the reaction CH2CH* → CH2* + CH* on Ru(0001) / rev-vdW-DF2 (remark: this method missed its lab check) / activation barrier relative to the adsorbed reactant 0.96 eV
loss of one H atom from adsorbed CH3CH(CH3)NCH to the surface, forming CH3C(CH3)NCH* and H*, on Si-terminated CoSi2(111) / optB88-vdW//rev-vdW-DF2 (remark: the same calculation in rev-vdW-DF2 missed its lab check) / activation barrier relative to the adsorbed reactant 1.09 eV
dissociation of adsorbed MoO2Br2 into adsorbed MoO2Br and Br on Br-precovered Mo(110) (5.3 Br atoms per nm²), in-plane cell area 1.12 nm² / r²SCAN+rVV10//rev-vdW-DF2 (remark: the same calculation in rev-vdW-DF2 missed its lab check on clean surfaces' barriers; the layer rearranges into a higher form than its reference, and a lower one may exist; the barrier may be too high, as the path starts above the reactants' lowest state) / activation barrier relative to the adsorbed reactant 0.50 eV
the reaction SiHF* → SiF* + H* on Si-terminated IrSi(011) (axes b < a < c) / RPBE//rev-vdW-DF2 / activation barrier relative to the adsorbed reactant 0.47 eV
AlH(CH3)2* dissociation to Al(CH3)2* + H* on the (110) face of the γ phase of TiAl, Al-terminated / r²SCAN+rVV10//rev-vdW-DF2 (remark: the same calculation in rev-vdW-DF2 missed its lab check; the slab's lower magnetic state isn't used; further bonds break past the saddle) / activation barrier relative to the adsorbed reactant 0.02 eV / ETS − E(gas-phase reactant) -1.79 eV
HCOOH* dissociation to COOH* + H* on Cl/Rh(111) with 6.0 Cl atoms/nm², in-plane cell area 1.01 nm² / RPBE//rev-vdW-DF2 (remark: the reactant is unbound in this method, so this means little) / activation barrier relative to the adsorbed reactant 0.68 eV
the reaction CH3CHC* → CH2CHC* + H* on Ir(111) / rev-vdW-DF2 (remark: this method missed its lab check) / activation barrier relative to the adsorbed reactant 0.78 eV
the reaction SiHBr2* → SiBr2* + H* on Si-terminated Mo3Si(110) / RPBE//rev-vdW-DF2 / activation barrier relative to the adsorbed reactant 0.21 eV
Al(CH3CH(CH2)CH3)Cl2* → AlCl2* + CH3CH(CH2)CH3* on the Al-terminated Al3Ta(110) surface / r²SCAN+rVV10//rev-vdW-DF2 (remark: the same calculation in rev-vdW-DF2 missed its lab check; the top lies below the separated reactants or products) / activation barrier relative to the adsorbed reactant 0.55 eV / ETS − E(gas-phase reactant) -1.73 eV
the reaction (EtCp)* → cyclo[C(CHCH3)CHCHCHCH]* + H* on Al/Ni-terminated NiAl(110) / r²SCAN+rVV10//rev-vdW-DF2 (remark: the same calculation in rev-vdW-DF2 missed its lab check) / activation barrier relative to the adsorbed reactant 0.82 eV
the reaction SiICH2CHCH2* → CH2CHCH2* + SiI* on Ni-terminated δ-Ni2Si(100) (axes b < a < c) / RPBE//rev-vdW-DF2 (remark: the saddle has no imaginary mode on a rigid slab; an earlier saddle may be higher) / activation barrier relative to the adsorbed reactant 0.83 eV
surface dissociation AlH(N(CH3)3)* → AlH* + N(CH3)3* on Al3Sc(111) with Al/Sc termination / RPBE//rev-vdW-DF2 / activation barrier relative to the adsorbed reactant 0.40 eV
the reaction SiH3F* → SiH2F* + H* on Si-terminated C54-TiSi2(111) / RPBE//rev-vdW-DF2 (remark: DFT didn't follow the whole path; the saddle is mainly another motion than the bond's breaking) / activation barrier relative to the adsorbed reactant 0.27 eV / ETS − E(gas-phase reactant) 0.36 eV
dissociation of SiCl3* into SiCl2* and Cl* on the Si-terminated TiSi(210) surface (lattice parameters b < c < a) / optB88-vdW//rev-vdW-DF2 (remark: the same calculation in rev-vdW-DF2 missed its lab check) / activation barrier relative to the adsorbed reactant 0.10 eV
reaction Ta((CH3)3CN)(CH3NCH2)(N(CH3)2)2* → Ta((CH3)3CN)(N(CH3)2)2* + CH3NCH2* on Si-terminated TaSi2(10-12) / r²SCAN+rVV10//rev-vdW-DF2 (remark: the same calculation in rev-vdW-DF2 missed its lab check) / activation barrier relative to the adsorbed reactant 0.89 eV
the reaction cyclo[C(CH2CH3)(SiI)CHCHCHCH]* → (EtCp)* + SiI* on Ni/Si-terminated NiSi(111) / RPBE//rev-vdW-DF2 / activation barrier relative to the adsorbed reactant 0.61 eV